We ran HSE06 on a-La2O3/a-HfO2 interface with a nearby oxygen vacancy (z = 5.7 Å into a-La2O3 (z = 0 at interface 1), bonding neighbors: 4 La) (remark: one site in one model; the glass itself may hold the carrier; includes a wider rearrangement of the stack; not converged with the cell's size; this method missed its lab check) and found that its Fermi level above the amorphous La2O3 VBM at which charge states -1 and -2 have equal formation energy is 4.38 eV, its Ec − E(-1/-2), amorphous La2O3 is 0.34 eV, its Fermi level above the amorphous HfO2 VBM at which charge states -1 and -2 have equal formation energy is 5.09 eV and its Ec − E(-1/-2), amorphous HfO2 is 0.46 eV.
We ran r²SCAN on hydrogen interstitial near the heterointerface of an amorphous La2O3 film on amorphous SiO2 (4.0 Å from interface 1 in a-La2O3, coordinated by 1 La and 1 O in the +1 charge state and by 3 La in the -1 charge state) (remark: one site in one model; a metastable level in HSE06; includes a wider rearrangement of the stack; the H stays a proton, with its electrons on the stack's own atoms; a charge may be bound only by the small cell; the same calculation in HSE06 missed its lab check) and found that its Fermi level above the amorphous La2O3 VBM at which charge states 0 and -1 have equal formation energy is 1.84 eV.